Simulation summary

ScAl3N4 (Cm); TASK; calculated difference between the minimum direct gap and the fundamental gap with the TASK functional: 0.10 eV
Sc2YN3 (P-3m1); TASK; calculated difference between the minimum direct gap and the fundamental gap with the TASK functional: 0.79 eV
Zn4OF6 (P4_2/nmc); TASK; calculated difference between the minimum direct gap and the fundamental gap with the TASK functional: 0.10 eV
CuTaO3 (C2/m); TASK; calculated difference between the minimum direct gap and the fundamental gap with the TASK functional: 0.04 eV
Th3P4-type trizirconium tetranitride; TASK; calculated difference between the minimum direct gap and the fundamental gap with the TASK functional: 0.00 eV
AlY3Se6 (Cmc2_1); TASK; calculated difference between the minimum direct gap and the fundamental gap with the TASK functional: 0.01 eV
In2MgGeN4 (I-42m); TASK; calculated difference between the minimum direct gap and the fundamental gap with the TASK functional: 0.00 eV
Ga2MgSiN4 (I-42m); TASK; calculated difference between the minimum direct gap and the fundamental gap with the TASK functional: 0.20 eV
NaErTi2O6 (Pmc21); TASK (remark: 4f levels left out); calculated difference between the minimum direct gap and the fundamental gap with the TASK functional: 0.03 eV
SmNbO4 (C2/c); TASK (remark: 4f levels left out); calculated difference between the minimum direct gap and the fundamental gap with the TASK functional: 0.14 eV
Ge3Sb2O9 (P6_3/m); TASK; calculated difference between the minimum direct gap and the fundamental gap with the TASK functional: 0.36 eV
Mg4HfN4 (P-1); TASK; calculated difference between the minimum direct gap and the fundamental gap with the TASK functional: 0.25 eV
strontium tungsten oxide (P4/nbm); TASK; calculated difference between the minimum direct gap and the fundamental gap with the TASK functional: 0.00 eV
wolframite-type ScTaO4 (P2/c); TASK; calculated difference between the minimum direct gap and the fundamental gap with the TASK functional: 0.00 eV
ordered Mg0.25Cd0.75Se (P-43m); TASK; calculated difference between the minimum direct gap and the fundamental gap with the TASK functional: 0.00 eV
stibioclaudetite (SbAsO3); TASK; calculated difference between the minimum direct gap and the fundamental gap with the TASK functional: 0.08 eV
ZrMgN2 (I4_1/amd); TASK; calculated difference between the minimum direct gap and the fundamental gap with the TASK functional: 0.00 eV
Mg2Ge3O8 (P4332); TASK; calculated difference between the minimum direct gap and the fundamental gap with the TASK functional: 0.04 eV
Zn3WN4 (Pmn21); TASK; calculated difference between the minimum direct gap and the fundamental gap with the TASK functional: 0.21 eV
SnTiO4 (I4_1md); TASK; calculated difference between the minimum direct gap and the fundamental gap with the TASK functional: 0.00 eV
Si2Se (Cmcm); TASK; calculated difference between the minimum direct gap and the fundamental gap with the TASK functional: 0.00 eV
Sc3MoO6 (R-3); TASK; calculated difference between the minimum direct gap and the fundamental gap with the TASK functional: 0.03 eV
RhSr2BaO5 (Immm); TASK; calculated difference between the minimum direct gap and the fundamental gap with the TASK functional: 0.00 eV
ScTeO3F (P2_1/m); TASK; calculated difference between the minimum direct gap and the fundamental gap with the TASK functional: 0.10 eV
ZnAg2SiSe4 (I-4); TASK; calculated difference between the minimum direct gap and the fundamental gap with the TASK functional: 0.00 eV
N2S3O5 (P2_1/c); TASK; calculated difference between the minimum direct gap and the fundamental gap with the TASK functional: 0.00 eV
BeZnGe2N4 (I-4); TASK; calculated difference between the minimum direct gap and the fundamental gap with the TASK functional: 0.00 eV
zinc-blende AlAs (F-43m); TASK; calculated difference between the minimum direct gap and the fundamental gap with the TASK functional: 1.27 eV
BaMg6O17As4 (R-3m); TASK; calculated difference between the minimum direct gap and the fundamental gap with the TASK functional: 0.06 eV
Al2GaP3 (Pmn2_1); TASK; calculated difference between the minimum direct gap and the fundamental gap with the TASK functional: 0.00 eV
Ba4OF6 (P4_2/nmc); TASK; calculated difference between the minimum direct gap and the fundamental gap with the TASK functional: 0.00 eV
CNSOF5 (P-1); TASK; calculated difference between the minimum direct gap and the fundamental gap with the TASK functional: 0.09 eV